We ran r2SCAN+rVV10 shifted to the HSE06 gap on CsRbNa2Cl4 in P2/m and found that its photon energy at which the direct absorption coefficient reaches 1 μm⁻¹ is 6.15 eV, its calculated absorption onset energy minus bandgap is 0.08 eV, its photon energy at which the direct absorption coefficient reaches 10 μm⁻¹ is 6.98 eV, its direct absorption coefficient at 589 nm is 0.00 per μm and its theoretical maximum power conversion efficiency of a 0.5 μm thick solar cell from direct absorption is 0.0 %.

We ran r2SCAN shifted to the HSE06 gap on GaInMg3O6 in R3m, no. 160 and found that its photon energy at which the direct absorption coefficient reaches 1 μm⁻¹ is 4.30 eV, its calculated absorption onset energy minus bandgap is 0.50 eV, its photon energy at which the direct absorption coefficient reaches 10 μm⁻¹ is 5.14 eV, its direct absorption coefficient at 589 nm is 0.00 per μm and its theoretical maximum power conversion efficiency of a 0.5 μm thick solar cell from direct absorption is 0.0 %.